DFT results

Task: estimate the PBE result for SiB13N (space group R3m).
Answer: magnetic moment 0.00 μB/atom

Task: estimate the HSEsol result for AgKSe (space group P63/mmc).
Answer: magnetic moment 0.00 μB/atom

Q: What does r2SCAN+rVV10 give for Be2BO3Br (space group P3)?
A: The magnetic moment is 0.00 μB/atom.

Task: estimate the PBE result for PdRbPS4 (space group I4/mcm).
Answer: magnetic moment 0.00 μB/atom

Task: estimate the r2SCAN+U+rVV10 result for VCs2O3 (space group Cmcm) (remark: the magnetic order is undecided).
Answer: magnetic moment 0.17 μB/atom

Q: What does r2SCAN+rVV10 give for Al2AgTe3I (space group Cm)?
A: The magnetic moment is 0.00 μB/atom.

Q: What does PBE give for CePtSi (space group P-6m2)?
A: The magnetic moment is 0.00 μB/atom.

Q: What does rev-vdW-DF2 give for In2PdI8 (space group C2/m)?
A: The magnetic moment is 0.00 μB/atom.

Q: What does r2SCAN+rVV10 give for UBiCaN2 (space group Cmcm)?
A: The magnetic moment is 0.00 μB/atom.

Task: estimate the r2SCAN+rVV10 result for GaRh2Ba (space group P63/mmc).
Answer: magnetic moment 0.00 μB/atom

Task: estimate the r2SCAN result for Tl2ScTa3O10 (space group Cm).
Answer: magnetic moment 0.00 μB/atom

Q: What does r2SCAN give for LuLiOF2 (space group P21/m)?
A: The magnetic moment is 0.00 μB/atom.

Task: estimate the r2SCAN result for LiAlSi2O6 (space group C2/c).
Answer: magnetic moment 0.00 μB/atom

Q: What does PBE give for cubic perovskite cesium lead bromide?
A: The magnetic moment is 0.00 μB/atom.

Task: estimate the HSE06 result for TcMnO3 (space group Pnma).
Answer: magnetic moment 0.00 μB/atom

Q: What does PBE give for ZnCaSi2O6 clinopyroxene?
A: The magnetic moment is 0.00 μB/atom.